[DFT (PBEsol)] Si4GeSn3 (space group #25), pressure: 0.5 GPa (remark: without LO-TO splitting): highest phonon wavenumber at q = 0 (without LO–TO splitting) = 430 1/cm
[DFT (PBEsol)] TiAu4Al3 (space group P4/mmm) (remark: without LO-TO splitting): highest phonon wavenumber at q = 0 (without LO–TO splitting) = 283 1/cm